DFT results

DFT (r2SCAN) run on Li4Ga in R-3m finished: ρλ along the worst axis = 27.5 ×10⁻¹⁶ Ω m²
DFT (r2SCAN) run on Mg7Zn2 in P-3m1 finished: ρλ along the worst axis = 11.6 ×10⁻¹⁶ Ω m²
DFT (r2SCAN) run on yttrium nickel iridium arsenide (Y2Ni3IrAs4) in P-4m2 finished: ρλ along the worst axis = 37.0 ×10⁻¹⁶ Ω m²
DFT (r2SCAN) run on intermetallic Sc4CuGaAl2 in R-3m finished: ρλ along the worst axis = 18.7 ×10⁻¹⁶ Ω m²
DFT (r2SCAN) run on intermetallic Ca2GaSn2 in P4/mbm finished: ρλ along the worst axis = 25.1 ×10⁻¹⁶ Ω m²
DFT (r2SCAN) run on intermetallic Ca2Ir5Ga4 in Fmmm finished: ρλ along the worst axis = 34.3 ×10⁻¹⁶ Ω m²
DFT (r2SCAN) run on Ac6BiO12 in R-3 finished: ρλ along the worst axis = 210 ×10⁻¹⁶ Ω m², current spin polarization = -100 %
DFT (r2SCAN) run on calcium platinum silicide (Ca2Pt2Si) in Fdd2 finished: ρλ along the worst axis = 70.3 ×10⁻¹⁶ Ω m²
DFT (r2SCAN) run on manganese cobalt ruthenium arsenide (Mn3Co2RuAs3) in Amm2 finished: ρλ along the worst axis = 27.5 ×10⁻¹⁶ Ω m², current spin polarization = 10 %
DFT (r2SCAN) run on intermetallic Ca6RuGa2 in P-62m finished: ρλ along the worst axis = 60.4 ×10⁻¹⁶ Ω m², current spin polarization = 0.0 %
DFT (r2SCAN) run on intermetallic MgVRhIr in P4mm finished: ρλ along the worst axis = 12.6 ×10⁻¹⁶ Ω m², current spin polarization = -4 %
DFT (r2SCAN) run on Nb2MoIn in P4/mmm finished: ρλ along the worst axis = 17.2 ×10⁻¹⁶ Ω m²